First-principles data

When an O atom (neighbours Ga at 1.82 Å (which has 4 O), Zn at 1.98 Å (5 O), Zn at 2.03 Å (4 O), In at 2.24 Å (6 O); 2.3 Å from the defect) at an O vacancy (charge +2; the missing O was bonded to 2 Ga and 2 Zn; nearest metals Ga at 2.1 Å, Zn at 2.2 Å, Zn at 2.3 Å, Ga at 2.3 Å and In at 3.4 Å) in amorphous InGaZnO4 (cooled at 3 K/ps) is calculated with r2SCAN with half a core hole (remark: such values missed their lab check; a learned potential made the glass), the shift of the onset of the O K-edge absorption (relative to the same atom without the defect) is -0.37 eV and the shift of the centroid of the O K-edge absorption (relative to the same atom without the defect) is -0.39 eV.